N2 adsorbate on Mo(321); r²SCAN+rVV10//rev-vdW-DF2 (remark: the same calculation in rev-vdW-DF2 missed its lab check on binding energies); harmonic free energy of adsorption at 10 Pa (200 °C) -0.83 eV; harmonic free energy of adsorption at 10 Pa (300 °C) -0.58 eV; harmonic free energy of adsorption at 10 Pa (400 °C) -0.32 eV
SiF3I adsorbed on Si-terminated tetragonal MoSi2(112); r²SCAN+rVV10//rev-vdW-DF2 (remark: the same calculation in rev-vdW-DF2 missed its lab check on binding energies); harmonic free energy of adsorption at 10 Pa (200 °C) 0.82 eV; harmonic free energy of adsorption at 10 Pa (300 °C) 1.06 eV; harmonic free energy of adsorption at 10 Pa (400 °C) 1.30 eV
RuO3/RuAl(100) (Al-terminated); optB88-vdW//rev-vdW-DF2 (remark: the same calculation in rev-vdW-DF2 missed its lab check on binding energies); harmonic free energy of adsorption at 10 Pa (200 °C) -5.32 eV; harmonic free energy of adsorption at 10 Pa (300 °C) -5.02 eV; harmonic free energy of adsorption at 10 Pa (400 °C) -4.73 eV
c-C(CHCH3)CHCHCHCH/Ru(10-11); RPBE//rev-vdW-DF2 (remark: the same calculation in rev-vdW-DF2 missed its lab check on binding energies); harmonic free energy of adsorption at 10 Pa (200 °C) -0.51 eV; harmonic free energy of adsorption at 10 Pa (300 °C) -0.21 eV; harmonic free energy of adsorption at 10 Pa (400 °C) 0.10 eV
surface-bound CH3CCH on silicon-terminated C54-TiSi2(111); r²SCAN+rVV10//rev-vdW-DF2 (remark: the same calculation in rev-vdW-DF2 missed its lab check on binding energies); harmonic free energy of adsorption at 10 Pa (200 °C) -1.13 eV; harmonic free energy of adsorption at 10 Pa (300 °C) -0.86 eV; harmonic free energy of adsorption at 10 Pa (400 °C) -0.59 eV
HCl on the Al/Co-terminated (110) surface of CoAl; rev-vdW-DF2 (remark: this method missed its lab check on binding energies); harmonic free energy of adsorption at 10 Pa (200 °C) 0.69 eV; harmonic free energy of adsorption at 10 Pa (300 °C) 0.88 eV; harmonic free energy of adsorption at 10 Pa (400 °C) 1.07 eV
cyclopentadienyl complex [AlCp(CH3CH(CH2)CH3)2] on the (Al,Ir)-terminated IrAl(110) facet; optB88-vdW//rev-vdW-DF2 (remark: the same calculation in rev-vdW-DF2 missed its lab check on binding energies); harmonic free energy of adsorption at 10 Pa (200 °C) -1.31 eV; harmonic free energy of adsorption at 10 Pa (300 °C) -0.96 eV; harmonic free energy of adsorption at 10 Pa (400 °C) -0.60 eV
SiF2 adsorbate on W(110); rev-vdW-DF2 (remark: this method missed its lab check on binding energies); harmonic free energy of adsorption at 10 Pa (200 °C) -1.20 eV; harmonic free energy of adsorption at 10 Pa (300 °C) -0.95 eV; harmonic free energy of adsorption at 10 Pa (400 °C) -0.70 eV